Compound  Space group  System  Functional  Remark  Result
alpha-SnO  P4/nmm, tetragonal  Co-on-Sn substitution, chemical potentials referenced to the elemental phases  HSE  an unsure finite-size correction; a hybrid suits this metal reservoir poorly; not checked against measurements  formation energy with Fermi level in mid gap -0.02 eV; most stable charge with Fermi level in mid gap 0.00 e; formation energy with Fermi level at valence band top (charge 0) -0.02 eV
ScNi2In  Fm-3m  (111) top surface, current along [10-1], single crystal with fully diffuse surfaces  r2SCAN + a Boltzmann size-effect model  not checked against measurements; its bulk resistivity comes from a calculation that missed its lab check  square-wire resistivity at 295 K (5 nm wide) 36.2 μΩ cm; square-wire resistivity at 295 K (10 nm wide) 24.9 μΩ cm; square-wire resistivity at 295 K (20 nm wide) 19.5 μΩ cm
Mo  Im-3m, cubic  vanadium at a substitutional site  r²SCAN  the same calculation in PBEsol missed its lab check  isotropic principal value of the elastic dipole (positive if it expands the crystal) -4.1 eV
a free-standing (100) film of 3 cation layers cut from cubic (fluorite, Fm-3m) CeO2  -  bare  r2SCAN+rVV10  the same calculation in HSE06 missed its lab check; the k-mesh can miss a band edge  ionisation energy (from the bulk band edge, mean of both faces) 7.48 eV
amorphous gallium-zinc oxide with a cation ratio of Ga:Zn = 1:5  -  -  r²SCAN  a learned potential made the glass  share of linked metal-oxygen polyhedra that share a corner 88 %; share of linked metal-oxygen polyhedra that share an edge 12 %; share of linked metal-oxygen polyhedra that share a face 0 %
Ca2Ag7  Cmcm, orthorhombic  r2SCAN-relaxed structure, b < a < c  r²SCAN  -  ballistic conductance per area (across the (001) plane) 0.468 ×10¹⁵ S/m²; ballistic conductance per area (across the (100) plane) 0.442 ×10¹⁵ S/m²; ballistic conductance per area (across the (010) plane) 0.422 ×10¹⁵ S/m²; ballistic conductance per area (across the (110) plane) 0.427 ×10¹⁵ S/m²; ballistic conductance per area (across the (101) plane) 0.457 ×10¹⁵ S/m²; ballistic conductance per area (across the (011) plane) 0.436 ×10¹⁵ S/m²
bulk ZrF4  C2/c  etch reaction ZrF4(s) + 3 Hhfac(g) → ZrF(hfac)3(g) + 3 HF(g)  r2SCAN+rVV10  -  overall reaction energy per atom removed 2.08 eV
CoH(PF2) adsorbed on CoAl(110) exposing both Al and Co atoms  -  -  RPBE//rev-vdW-DF2  the same calculation in rev-vdW-DF2 missed its lab check; some starts fell apart, so it may be short-lived  formation energy (against Co(s), HF(g), PH3(g) and H2(g)) -1.29 eV